DFT results

F-substituted 4H-SiC(0001):OH (initially one OH per top-layer Si, 1.0 OH nm⁻² replaced), removal of one surface atom as SiF(g), 0.98 nm² surface cell
functional: RPBE//r2SCAN+rVV10
remark: not checked against measurements; an upper bound; on the hexagonally stacked one of this polytype's two terraces; the starting surface has a lower form
lowest removal energy found among the sites, with any ligands supplied by the surface: 8.38 eV

Cl-covered Mo(110) at a coverage of 3.6 Cl atoms/nm², starting from the clean surface, removal of one surface atom as Mo(g), 0.84 nm² surface cell
functional: RPBE//r2SCAN+rVV10
remark: not checked against measurements; an upper bound
lowest removal energy found among the sites, with any ligands supplied by the surface: 6.39 eV